| Crystal | System | Theory | Remark | Atoms-in-molecules (AIM) charge on the Hf undergoing attack [e] | net atomic charge of the leaving O from Bader analysis [e] | Bader charge of the chlorine from the molecule [e] | Bader charge on the transferred H atom [e] |
|---|---|---|---|---|---|---|---|
| amorphous Hf2Si2O5N2 | reaction Hf-O + HCl → Hf-Cl + H-O of one molecule with one Hf-O bond, at one 1.97 Å bond picked as typical, with the attacked Hf bonded to 4 O and 2 N, and the leaving O to 2 Hf at an angle of 132° to the bond, in the product | r²SCAN+rVV10 | a learned potential made the glass; other bonds change too; the molecule falls apart with no barrier; the attacked bond doesn't fully break | 2.57 | -1.32 | -0.67 | 0.65 |